| Crystal | Symmetry | Method | Result |
|---|---|---|---|
| ordered WSe1.5S0.5 | P-6m2, hexagonal | r2SCAN meta-GGA | least direct gap in r2SCAN, from whose bands the model starts 0.79 eV |
| CuCrF6 | R-3, rhombohedral | r2SCANh | formation energy -2.46 eV/atom |